First-principles data

crystal	space group	case	functional	remark	result
Lu2CrTaO7	Imma	-	r²SCAN+U	-	shear modulus 113 GPa; Young's modulus 285 GPa
NiSi2	Fm-3m	(110) surface, no spin	DFT (r2SCAN)	-	surface energy 1.22 J/m²
N6Sn2TiZn3	Pmc2_1, No. 26	-	DFT (r2SCAN)	-	shear modulus 67 GPa; Young's modulus 177 GPa
AlTeI	Pbca	-	HSE06+D3	relaxed again to a c axis 15% shorter than its try's	highest vibration at Γ, without the longitudinal shift, in HSE06 386 cm⁻¹; share of the strongest infrared line in the strength of all, in HSE06 33 %; strength of the strongest infrared line in HSE06 220 km/mol per formula unit; strength per volume of all the infrared lines in HSE06 6.69 km/mol per Å³; frequency of the strongest infrared line in HSE06 308 cm⁻¹
InN2Sc	P-6m2, No. 187	-	DFT (r2SCAN)	-	formation energy -0.98 eV per atom
PdSn4(010)	Ccce, No. 68	-	DFT (r2SCAN)	-	surface energy 0.42 J/m²
Cu2Ga2SSe3	C2, No. 5	-	perturbation theory (r²SCAN)	-	electronic permittivity, as AMSET was given it 8.9
ZrGe2O6	P42/mnm	temperature: 300	DFT (r2SCAN)	-	lattice thermal conductivity along c at 300 K by the Boltzmann equation in r2SCAN 10.81 W/(m K)
CSbSc2	R-3m, No. 166	-	DFT (r2SCAN)	-	formation energy -0.86 eV per atom
Ge2N2O	P-62m, No. 189	-	DFT (r2SCAN)	-	magnetic moment 0.00 μB per atom
BLi3O	Immm, No. 71	-	DFT (r2SCAN)	-	density 1.55 g/cm³; energy above competing phases 138 meV/atom; cohesive energy 3.90 eV/atom; states at Fermi level 0.06 per eV per atom
CaGeN2(210)	Pna2_1, No. 33	-	DFT (r2SCAN)	may be polar	surface energy 1.34 J/m²